4-atom Fe cluster on clean Si(100), p(2×2) asymmetric-dimer reconstruction (most stable cluster geometry obtained, surface reaction not included) was studied in r2SCAN+rVV10 (remark: this method missed its lab check; an atom lies within the surface; may include a change of the surface itself; the lowest form lies wholly beneath the top layer; includes a change of depth between the clusters; the intact adatom is only metastable; rests on an intact structure that is metastable against reacting with the surface; its magnetic state differs between methods; the flat form isn't level), where its dissociation energy for loss of one atom as an isolated adatom equals 0.57 eV.
Within DFT (PBEsol), a 6-atom Co cluster on the β-Si₃N₄(101̄0) surface terminated by 4.5 NH₂ and 4.5 NH per nm² (most stable cluster geometry obtained, surface reaction not included) (remark: the same calculation in r2SCAN+rVV10 missed its lab check; may include a change of the surface itself; an atom lies within the surface; rests on an intact structure that is metastable against reacting with the surface) is found to have a dissociation energy for loss of one atom as an isolated adatom of 3.30 eV.
Within r2SCAN+rVV10, a 5-atom Re cluster on monolayer WS2 (lowest form found, unreacted with the surface) (remark: this method missed its lab check; the intact adatom is only metastable; rests on an intact structure that is metastable against reacting with the surface) is found to have a dissociation energy for loss of one atom as an isolated adatom of 4.17 eV.
Within r2SCAN+rVV10, a supported Bi_5 cluster on W(110) with a half-monolayer (2×1) adlayer of O in 3-fold hollows (most stable cluster geometry obtained, surface reaction not included) (remark: this method missed its lab check; a larger cell may hold a lower, longer shape; the flat form isn't level) is found to have a dissociation energy for loss of one atom as an isolated adatom of -0.08 eV.
a 5-atom Mn cluster on bare RuAl(110) (lowest form found, unreacted with the surface) was studied in RPBE (remark: the same calculation in r2SCAN+rVV10 missed its lab check; a larger cell may hold a lower, longer shape), where its dissociation energy for loss of one atom as an isolated adatom equals 0.36 eV.
Within DFT (PBEsol), Fe5 cluster adsorbed on clean GaN(101̄0) (most stable cluster geometry obtained, surface reaction not included) (remark: the same calculation in r2SCAN+rVV10 missed its lab check; the intact adatom is only metastable; rests on an intact structure that is metastable against reacting with the surface) is found to have a dissociation energy for loss of one atom as an isolated adatom of 1.91 eV.